DFT results

Compound, Space group, System, Theory, Remark, Result
MgO, Fm-3m, "B on Mg's site next to N on O's site, charge 0, Cs symmetry, local vibrational mode: the 4th highest of 4, shared by the defect's B and N", r²SCAN, -, "share of the mode's kinetic energy (on the defect's B) 0.61; share of the mode's kinetic energy (on the defect's N) 0.14; share of the mode's kinetic energy (on an O 1.47 Å from the defect's B, the higher in share of 2 such) 0.06; share of the mode's kinetic energy (on an O 1.47 Å from the defect's B, the lower in share of 2 such) 0.06; angle of the motion from a ⟨111⟩ direction (for the defect's B) 2 degrees"
hexagonal La₂O₃, P3̄m1, "(Al_La–Zr_La) defect complex, charge +1, C1 but nearly Cs symmetry, local vibrational mode: the 2nd highest of 4 found about its light atoms", r²SCAN, -, share of the mode's kinetic energy (on an O 1.77 Å from the defect's Al) 0.43; share of the mode's kinetic energy (on an O 1.80 Å from the defect's Al) 0.29; share of the mode's kinetic energy (on the defect's Al) 0.22; angle of the motion from the c axis (for the defect's Al) 90 degrees
tetragonal HfSiO₄, I4₁/amd, "(La_Hf–Hᵢ) defect complex, charge 0, C1 symmetry, local vibrational mode: the 4th highest of 4, a bend or wag of H across its bond to O, in a phonon gap", r²SCAN, -, share of the mode's kinetic energy (on the defect's H) 0.53; share of the mode's kinetic energy (on an O 0.99 Å from the defect's H) 0.22; share of the mode's kinetic energy (on a nearby Si) 0.12; angle of the motion from the c axis (for the defect's H) 24 degrees
o-HfO₂, Pca2₁, "(Mg_Hf–N_O) defect complex, charge +3, at a 3-fold site of O, C1 symmetry, local vibrational mode: the highest of 3", r²SCAN, -, share of the mode's kinetic energy (on the defect's N) 0.56; share of the mode's kinetic energy (on an O 1.27 Å from the defect's N) 0.22; share of the mode's kinetic energy (on an O 1.26 Å from the defect's N) 0.22
zinc-blende InP, -, "(Be_In–Si_In) defect complex, charge 0, Cs symmetry, local vibrational mode: the 5th highest of 12 found about its light atoms", r²SCAN, further local modes may be missing; the cell may be too small, "share of the mode's kinetic energy (on the defect's Si) 0.58; share of the mode's kinetic energy (on a P 2.34 Å from the defect's Si) 0.19; share of the mode's kinetic energy (on a P 2.32 Å from the defect's Si, the higher in share of 2 such) 0.07; share of the mode's kinetic energy (on a P 2.32 Å from the defect's Si, the lower in share of 2 such) 0.07; share of the mode's kinetic energy (on a P 2.33 Å from the defect's Si) 0.03; angle of the motion from a ⟨111⟩ direction (for the defect's Si) 13 degrees"
cubic Y2O3, Ia-3, "Al on Y's site next to Zr on Y's site, charge +2, C1 symmetry, local vibrational mode: the only one found about its light atoms, mainly a stretch of O-Al", r²SCAN, may lie within the host's longitudinal optical band, "share of the mode's kinetic energy (on an O 1.84 Å from the defect's Al, the higher in share of 2 such) 0.41; share of the mode's kinetic energy (on the defect's Al) 0.14; share of the mode's kinetic energy (on an O 1.84 Å from the defect's Al, the lower in share of 2 such) 0.03"
zinc-blende GaAs, F4̄3m, "(Be_Ga–Liᵢ) defect complex, charge 0, C3v symmetry, local vibrational mode: the highest of 4", r²SCAN, may depend on the cell's size and k-points, share of the mode's kinetic energy (on the defect's Be) 0.89; share of the mode's kinetic energy (on the defect's Li) 0.07; share of the mode's kinetic energy (on an As 2.24 Å from the defect's Be) 0.03; angle of the motion from a ⟨111⟩ direction (for the defect's Be) 0 degrees
bixbyite In₂O₃, Ia3̄, "(Si_In–Oᵢ) defect complex, charge -1, C1 symmetry, local vibrational mode: the 6th highest of 6 found about its light atoms", r²SCAN, further local modes may be missing; may lie within the host's longitudinal optical band, share of the mode's kinetic energy (on an O 2.48 Å from the defect's O) 0.40; share of the mode's kinetic energy (on the defect's O) 0.18; share of the mode's kinetic energy (on an O 2.62 Å from the defect's O) 0.06; share of the mode's kinetic energy (on the defect's Si) 0.03; share of the mode's kinetic energy (on an O 1.66 Å from the defect's Si) 0.02
beta-Ga2O3, C2/m, "Zr on Ga's site next to interstitial H, charge 0, at a 6-fold site of Ga, Cs symmetry, local vibrational mode: the 2nd highest of 3", r²SCAN, -, share of the mode's kinetic energy (on the defect's H) 0.93; share of the mode's kinetic energy (on an O 2.25 Å from the defect's H) 0.05
2H-WS₂, P6₃/mmc, "(C_S–V_S) defect complex, 2H polytype, at the measured lattice, charge -1, Cs but nearly C3v symmetry, local vibrational mode: the 3rd highest of 3", r²SCAN, -, "share of the mode's kinetic energy (on the defect's C) 0.87; share of the mode's kinetic energy (on a W 1.97 Å from the defect's C, the higher in share of 2 such) 0.04; share of the mode's kinetic energy (on a W 1.97 Å from the defect's C, the lower in share of 2 such) 0.04; share of the mode's kinetic energy (on a W 1.96 Å from the defect's C) 0.03; angle of the motion from the c axis (for the defect's C) 3 degrees"
wurtzite AlN, -, "(Ga_Al–Nᵢ) defect complex, charge +3, C1 symmetry, local vibrational mode: the only one, mainly a stretch of N-N", r²SCAN, the structure may be metastable in r2SCAN, share of the mode's kinetic energy (on an N 1.13 Å from the defect's N) 0.52; share of the mode's kinetic energy (on the defect's N) 0.48; angle of the motion from the c axis (for the defect's N) 60 degrees
4H-SiC, -, "(Al_Si–V_C) defect complex, 4H polytype, charge -2, Cs symmetry, local vibrational mode: the 3rd highest of 3, mostly of atoms other than the defect's Al, in a phonon gap", r²SCAN, -, "share of the mode's kinetic energy (on a C 2.10 Å from the defect's Al) 0.45; share of the mode's kinetic energy (on a C 2.05 Å from the defect's Al, the higher in share of 2 such) 0.11; share of the mode's kinetic energy (on a nearby Si, the higher in share of 2 such) 0.06; share of the mode's kinetic energy (on a nearby Si, the lower in share of 2 such) 0.06; share of the mode's kinetic energy (on a C 2.05 Å from the defect's Al, the lower in share of 2 such) 0.06; share of the mode's kinetic energy (on the defect's Al) 0.02"
rhombohedral LaAlO₃, -, "N_O, charge +3, C1 symmetry, local vibrational mode: the highest of 3 found about its light atoms", r²SCAN, -, share of the mode's kinetic energy (on the defect's N) 0.42; share of the mode's kinetic energy (on a nearby O) 0.16; share of the mode's kinetic energy (on an Al 1.83 Å from the defect's N) 0.16; share of the mode's kinetic energy (on an O 1.46 Å from the defect's N) 0.12; share of the mode's kinetic energy (on an O 1.50 Å from the defect's N) 0.10; angle of the motion from the c axis (for the defect's N) 58 degrees
2H-WSe2, P63/mmc, "N on Se's site next to O on Se's site, 2H polytype, at the measured lattice, charge -1, C3v symmetry, local vibrational mode: the highest of 5, shared by the defect's N and O", r²SCAN, -, share of the mode's kinetic energy (on the defect's N) 0.60; share of the mode's kinetic energy (on the defect's O) 0.39; angle of the motion from the c axis (for the defect's N) 0 degrees
wurtzite ZnO, P6₃mc, "(Si_Zn–Sn_Zn) defect complex, charge +2, Cs symmetry, local vibrational mode: the 2nd highest of 6", r²SCAN, -, "share of the mode's kinetic energy (on the defect's Si) 0.44; share of the mode's kinetic energy (on an O 1.66 Å from the defect's Si, the higher in share of 2 such) 0.30; share of the mode's kinetic energy (on an O 1.66 Å from the defect's Si, the lower in share of 2 such) 0.23; angle of the motion from the c axis (for the defect's Si) 88 degrees"
rutile SnO₂, P4₂/mnm, "(Al_Sn–N_O) defect complex, charge +4, C1 symmetry, local vibrational mode: the highest of 6 found about its light atoms", r²SCAN, "the defect has a further local mode, which wasn't calculated", share of the mode's kinetic energy (on the defect's N) 0.51; share of the mode's kinetic energy (on an O 1.26 Å from the defect's N) 0.34; share of the mode's kinetic energy (on an O 1.27 Å from the defect's N) 0.14; angle of the motion from the c axis (for the defect's N) 49 degrees
2H-MoS₂, -, "(C_S–C_S) defect complex, 2H polytype, at the measured lattice, charge 0, D3h symmetry, local vibrational mode: the 4th highest of 5, shared by the defect's C and C", r²SCAN, -, "share of the mode's kinetic energy (on one of the defect's two C) 0.38; share of the mode's kinetic energy (on the other of the defect's two C) 0.38; share of the mode's kinetic energy (on a Mo 2.02 Å from the defect's C, the highest in share of 3 such) 0.05; share of the mode's kinetic energy (on a Mo 2.02 Å from the defect's C, the 2nd highest in share of 3 such) 0.05; share of the mode's kinetic energy (on a Mo 2.02 Å from the defect's C, the 3rd highest in share of 3 such) 0.05; angle of the motion from the c axis (for one of the defect's two C) 1 degrees"
zinc-blende ZnTe, -, "(Cl_Te–Hᵢ) defect complex, charge 0, C2v symmetry, local vibrational mode: the highest of 4, an asymmetric Zn-H-Zn stretch", r²SCAN, -, share of the mode's kinetic energy (on the defect's H) 0.99; angle of the motion from a ⟨110⟩ direction (for the defect's H) 0 degrees
wurtzite GaN, -, "(In_Ga–Li_Ga) defect complex, charge -2, Cs symmetry, local vibrational mode: the 5th highest of 9, in a phonon gap", r²SCAN, -, "share of the mode's kinetic energy (on the defect's Li) 0.53; share of the mode's kinetic energy (on an N 2.03 Å from the defect's Li, the higher in share of 2 such) 0.18; share of the mode's kinetic energy (on an N 2.03 Å from the defect's Li, the lower in share of 2 such) 0.11; share of the mode's kinetic energy (on an N 2.02 Å from the defect's Li) 0.06; angle of the motion from the c axis (for the defect's Li) 67 degrees"
α-Al₂O₃, -, "(C_Al–Y_Al) defect complex, charge +2, C1 symmetry, local vibrational mode: the 3rd highest of 3, mostly of atoms other than the defect's C", r²SCAN, -, "share of the mode's kinetic energy (on an O 1.29 Å from the defect's C, the higher in share of 2 such) 0.33; share of the mode's kinetic energy (on an O 1.30 Å from the defect's C) 0.33; share of the mode's kinetic energy (on an O 1.29 Å from the defect's C, the lower in share of 2 such) 0.33"
low quartz (SiO₂), -, "(C_Si–Cuᵢ) defect complex, charge 0, C1 symmetry, local vibrational mode: the highest of 3, mainly a stretch of O-C", r²SCAN, -, share of the mode's kinetic energy (on the defect's C) 0.51; share of the mode's kinetic energy (on an O 1.28 Å from the defect's C) 0.40; angle of the motion from the c axis (for the defect's C) 47 degrees
diamond-cubic Ge, Fd3̄m, "(Bi_Ge–Si_Ge) defect complex, at the measured lattice, charge +1, C3v symmetry, local vibrational mode: the highest of 2, 2-fold degenerate", r²SCAN, -, "share of the mode's kinetic energy (on the defect's Si) 0.80; share of the mode's kinetic energy (on a Ge 2.39 Å from the defect's Si, the highest in share of 3 such) 0.07; share of the mode's kinetic energy (on a Ge 2.39 Å from the defect's Si, the 2nd highest in share of 3 such) 0.07; share of the mode's kinetic energy (on a Ge 2.39 Å from the defect's Si, the 3rd highest in share of 3 such) 0.07"
zinc-blende GaP, F-43m, "O on P's site next to O on P's site, charge -2, C1 symmetry, local vibrational mode: the highest of 5, mainly a stretch of Ga-O", r²SCAN, the cell may be too small, share of the mode's kinetic energy (on the defect's O with the shorter distance to its nearest Ga) 0.87; share of the mode's kinetic energy (on a Ga 1.88 Å from the defect's O) 0.07; share of the mode's kinetic energy (on the defect's O with the longer distance to its nearest Ga) 0.03; share of the mode's kinetic energy (on a nearby P) 0.02; angle of the motion from a ⟨110⟩ direction (for the defect's O with the shorter distance to its nearest Ga) 10 degrees
BN, F-43m, "Si on B's site next to interstitial H, charge 0, C3v symmetry, local vibrational mode: the 2nd highest of 2, 2-fold degenerate", r²SCAN, -, share of the mode's kinetic energy (on the defect's H) 0.92
B3 AlAs, -, "(O_As–O_As) defect complex, charge +2, C2v symmetry, local vibrational mode: the 6th highest of 10 found about its light atoms, in a phonon gap", r²SCAN, further local modes may be missing, "share of the mode's kinetic energy (on one of the defect's two O) 0.16; share of the mode's kinetic energy (on the other of the defect's two O) 0.16; share of the mode's kinetic energy (on a nearby Al, the higher in share of 2 such) 0.07; share of the mode's kinetic energy (on a nearby Al, the lower in share of 2 such) 0.07; share of the mode's kinetic energy (on an Al 1.94 Å from the defect's O, the highest in share of 4 such) 0.06; share of the mode's kinetic energy (on an Al 1.94 Å from the defect's O, the 2nd highest in share of 4 such) 0.06"
α-quartz GeO2, P3121, "P on Ge's site next to a vacancy of O, charge -1, C1 symmetry, local vibrational mode: the 5th highest of 7, mostly of atoms other than the defect's P, in a phonon gap", r²SCAN, -, "share of the mode's kinetic energy (on an O 1.48 Å from the defect's P) 0.17; share of the mode's kinetic energy (on an O 1.59 Å from the defect's P) 0.15; share of the mode's kinetic energy (on an O 1.55 Å from the defect's P) 0.13; share of the mode's kinetic energy (on the defect's P) 0.08; share of the mode's kinetic energy (on a nearby Ge, the higher in share of 2 such) 0.08; share of the mode's kinetic energy (on an O 1.58 Å from the defect's P) 0.06"
zinc-blende SiGe, F4̄3m, "(B_Ge–P_Ge) defect complex, an ordered alloy, charge 0, Cs symmetry, local vibrational mode: the 4th highest of 10, mostly of atoms other than the defect's B and P", r²SCAN, -, "share of the mode's kinetic energy (on a nearby Si) 0.07; share of the mode's kinetic energy (on a Si 2.36 Å from the defect's P, the higher in share of 2 such) 0.06; share of the mode's kinetic energy (on a Si 2.10 Å from the defect's B, the highest in share of 3 such) 0.05; share of the mode's kinetic energy (on a Si 2.10 Å from the defect's B, the 2nd highest in share of 3 such) 0.05; share of the mode's kinetic energy (on a Si 2.10 Å from the defect's B, the 3rd highest in share of 3 such) 0.05; share of the mode's kinetic energy (on the defect's P) 0.05"
C, Fd-3m, "As on C's site next to interstitial C, charge -1, Cs symmetry, local vibrational mode: the 5th highest of 5 found about its light atoms, mostly of atoms other than the defect's C", r²SCAN, "the defect has a further local mode, which wasn't calculated", "share of the mode's kinetic energy (on a nearby C, the 3rd highest in share of 3 such) 0.03"
monoclinic ZrO2, P21/c, "C on O's site next to La on Zr's site, charge 0, at a 4-fold site of O, C1 symmetry, local vibrational mode: the highest of 2, mainly a stretch of O-C", r²SCAN, -, share of the mode's kinetic energy (on the defect's C) 0.57; share of the mode's kinetic energy (on an O 1.40 Å from the defect's C) 0.42